DFT results

compound; symmetry; case; method; remark; ΔBE(Zn 2p) vs. defect-free bulk [eV]; Zn 2p BE shift due to initial-state effects, relative to the perfect lattice [eV]; final-state contribution to the Zn 2p core-level shift relative to the perfect crystal [eV]
ZnGaInO4; P2/m; Ta_{Ga}, Ga and Zn ordered in rows, charge +2, atom: Zn with 4 O at 1.92 to 2.07 Å, 3.3 Å from the defect; r2SCAN ΔSCF; such values missed their lab check, which had only other elements; 0.93; 0.96; -0.03